Within r2SCAN+rVV10, kesterite ZnCu2GeS4 is found to have a formation energy from the elements of -0.57 eV atom⁻¹.
The (210) surface of Fe4HfAs2 in P42/mnm, #136 was studied in r2SCAN, where its surface formation energy equals 1.37 J m⁻².
Within r2SCAN, the (102) surface of Cr3MnAl2 in P4mm is found to have a surface formation energy of 1.92 J m⁻².
Within r2SCAN+U, phenacite-type MoLi2O4 is found to have a bulk modulus B0 of 47 GPa.
Within r2SCAN, Sn4Mg4La3 in Immm, #71 (treated as non-magnetic) is found to have a ρ of 5.39 g/cm^3, an E_coh of 3.51 eV atom⁻¹ and a N(EF) of 0.534 per eV per atom.
ZnCdSi2P4 in I-4, #82 was studied in HSE06, where its V/N equals 20.1 Å^3/atom.
The (130) surface of AlCu4Y in Cmmm, #65 was studied in r2SCAN, where its surface formation energy equals 1.65 J m⁻².
C18H5BO2NSClF10 in P-1 was studied in HSE06+D3, where its magnetic moment per atom equals 0.00 Bohr magnetons per atom.
In2AlP3 in Imm2 was studied in r2SCAN, where its formation energy from the elements equals -0.49 eV atom⁻¹.
Within the RPA on the spins' coupling (on r2SCAN+U's orbitals), VLiOF3 in P21, #4 (remark: too small to rank the orders) is found to have an E_AFM − EFM (RPA) of 0.0 meV per magnetic atom.
Within r2SCAN, the (310) surface of half-Heusler PdScSb in F-43m, #216 is found to have a surface formation energy of 1.37 J m⁻².
MgCr2B2 in I4/mmm was studied in r2SCAN, where its calculated VBM–CBM gap equals 0.00 eV.
H5As3O10 in P-1, #2 was studied in r2SCAN+rVV10, where its magnetic moment per atom equals 0.00 Bohr magnetons per atom.
MgZnSe2 in P-4m2 was studied in r2SCAN+rVV10, where its ρ equals 4.25 g/cm^3, its energy relative to the most stable decomposition products equals 30 meV/atom and its E_coh equals 3.35 eV atom⁻¹.
VCr2O6 in P42/mnm, #136 was studied in r2SCAN, where its elastic shear modulus equals 118 GPa and its E-modulus equals 306 GPa.
Cr2Ag5F12 in C2/m, #12 was studied in r2SCAN+U, where its elastic shear modulus equals 12 GPa and its E-modulus equals 34 GPa.
Within HSE06, Al2Cu2Se3S in C2, #5 is found to have a calculated lowest direct bandgap of 2.51 eV.
Within HSE06, defect chalcopyrite ZnGa2Te4 in I-4 is found to have a calculated lowest direct bandgap of 1.94 eV. In the lab, ZnGa2Te4 (I-4) shows a band gap of 1.35 eV (defect chalcopyrite, 298 K, structure assignment uncertain).
Within r2SCAN, the (100) surface of U2Ca3Na6O12 in C2, #5 is found to have an IP of 4.65 eV.
Al2CaSi2 in P-3m1, #164 was studied in r2SCAN, where its elastic shear modulus equals 47.4 GPa and its E-modulus equals 115 GPa.
The (100) surface of orthorhombic Ni2Ge (treated as non-magnetic) was studied in r2SCAN, where its surface formation energy equals 1.37 J m⁻².
Within r2SCAN+DMFT at 600 K with a fixed double counting, paramagnetic, Ga3Co2Mn in P-3m1, #164 (double counting: fixed, bands: r2scan, kelvin: 600) is found to have an energy gap from paramagnetic DMFT of 0.0 eV, a long-time local moment from DMFT of 2.01 Bohr magnetons and a DMFT instantaneous local magnetic moment of 2.67 Bohr magnetons.
Within HSE06, PtLiH3 in Pm-3m, #221 is found to have a calculated VBM–CBM gap of 0.00 eV.
Within r2SCAN+rVV10, Ba3Bi2O6 in I4/mmm is found to have a formation energy from the elements of -2.25 eV atom⁻¹.